Computed values

r²SCAN+U gives perovskite YCrO3 a mean Cr spin magnetic moment including the spin polarization it induces of 3 Bohr magnetons.
r²SCAN+U gives NiV2O6 (C2/c) a mean Ni spin magnetic moment including the spin polarization it induces of 2 Bohr magnetons.
r²SCAN+rVV10 gives C18H28MnN6O2S2 (P-1) a mean Mn spin magnetic moment including the spin polarization it induces of 5 Bohr magnetons.
r²SCAN gives trigonal AgPdIrO6 (P-31c) a mean Ir spin magnetic moment including the spin polarization it induces of 1.89 Bohr magnetons.
r²SCAN predicts that Ti2VZnC (P4/mmm) (remark: With all its spins parallel, the crystal lies 5.6 meV per spin above this order in r2SCAN, which is far more than in the model. So its spins don't follow the model, and none of these values can be relied on) has a mean V spin magnetic moment including the spin polarization it induces of 1.43 Bohr magnetons.
r²SCAN+U+rVV10 gives tetragonal Rb2MnCl4 (I4/mmm) a mean Mn spin magnetic moment including the spin polarization it induces of 5 Bohr magnetons.
r²SCAN gives orthorhombic K3TcO3 (Cmcm) a mean Tc spin magnetic moment including the spin polarization it induces of 2 Bohr magnetons.
r²SCAN gives YTi6Sn4 (R-3m) a mean Ti spin magnetic moment including the spin polarization it induces of 1.09 Bohr magnetons.
r²SCAN+U gives monoclinic Na4EuSi2Se6 (C2) a mean Eu spin magnetic moment including the spin polarization it induces of 6.98 Bohr magnetons.
r²SCAN+U predicts that monoclinic NaCrVO5 (C2/c) has a mean Cr spin magnetic moment including the spin polarization it induces of 2 Bohr magnetons.
r²SCAN gives NbCo4Ga (F-43m) a mean Co spin magnetic moment including the spin polarization it induces of 1.5 Bohr magnetons.
r²SCAN+rVV10 gives Cs2ReBr2Cl4 (I4/mmm) a mean Re spin magnetic moment including the spin polarization it induces of 3 Bohr magnetons.
r²SCAN gives CrO2 (Pnma) a mean Cr spin magnetic moment including the spin polarization it induces of 2 Bohr magnetons.
r²SCAN+U gives BaBiCoO4 (P-1) (remark: Some of its fitted couplings may be false, so none of these values can be relied on) a mean Co spin magnetic moment including the spin polarization it induces of 4 Bohr magnetons.
r²SCAN+rVV10 gives triclinic C6H14Cl2FeNO5 (P-1) a mean Fe spin magnetic moment including the spin polarization it induces of 5 Bohr magnetons.
r²SCAN+U gives tetragonal MgFeTiO4 (P41) a mean Fe spin magnetic moment including the spin polarization it induces of 4 Bohr magnetons.
r²SCAN+U+rVV10 gives monoclinic CuSeO3 (C2/m) a mean Cu spin magnetic moment including the spin polarization it induces of 1 Bohr magnetons.
r²SCAN+U gives zircon-type PrCrO4 a mean Cr spin magnetic moment including the spin polarization it induces of 1 Bohr magnetons.
r²SCAN gives tetragonal Sr2ZnIrO6 (I4/m) a mean Ir spin magnetic moment including the spin polarization it induces of 2.84 Bohr magnetons.
r²SCAN+U predicts that YVSbO6 (Cc) has a mean V spin magnetic moment including the spin polarization it induces of 1 Bohr magnetons.
r²SCAN+U predicts that Cr3B7O13Cl (F-43c) has a mean Cr spin magnetic moment including the spin polarization it induces of 4 Bohr magnetons.
r²SCAN+rVV10 gives orthorhombic Ba2BiMnS5 (Cmc21) a mean Mn spin magnetic moment including the spin polarization it induces of 4 Bohr magnetons.
r²SCAN+U predicts that triclinic Li6CuB4O10 (P1) has a mean Cu spin magnetic moment including the spin polarization it induces of 1 Bohr magnetons.
r²SCAN gives SrPd2O4 (I41/a) a mean Pd spin magnetic moment including the spin polarization it induces of 0.99 Bohr magnetons.
r²SCAN+U gives monoclinic Mg2ZnNiO4 (P2/m) a mean Ni spin magnetic moment including the spin polarization it induces of 2 Bohr magnetons.
r²SCAN+U gives CuMgPdO4 (Imma) a mean Cu spin magnetic moment including the spin polarization it induces of 1 Bohr magnetons.
r²SCAN+U predicts that monoclinic Pb8MnFe2F24 (P21/c) has a mean Mn spin magnetic moment including the spin polarization it induces of 5 Bohr magnetons and a mean Fe spin magnetic moment including the spin polarization it induces of 5 Bohr magnetons.
r²SCAN+rVV10 predicts that YCuMnTe3 (Cmcm) has a mean Mn spin magnetic moment including the spin polarization it induces of 5 Bohr magnetons.
r²SCAN predicts that orthorhombic HgVS2 (Pmc21) (remark: With all its spins parallel, the crystal lies 22 meV per spin above this order in r2SCAN, which is far more than in the model. So its spins don't follow the model, and none of these values can be relied on) has a mean V spin magnetic moment including the spin polarization it induces of 0.87 Bohr magnetons.
r²SCAN+U+rVV10 predicts that TlCrSn2Cl8 (P-1) (remark: Some of its fitted couplings may be false, so none of these values can be relied on) has a mean Cr spin magnetic moment including the spin polarization it induces of 3 Bohr magnetons.
r²SCAN predicts that tetragonal V2CrMn (P4/mmm) has a mean V spin magnetic moment including the spin polarization it induces of 1.64 Bohr magnetons, a mean Cr spin magnetic moment including the spin polarization it induces of 1.87 Bohr magnetons and a mean Mn spin magnetic moment including the spin polarization it induces of 2.07 Bohr magnetons.
r²SCAN+U+rVV10 predicts that monoclinic Mo2OF8 (C2/m) has a mean Mo spin magnetic moment including the spin polarization it induces of 1 Bohr magnetons.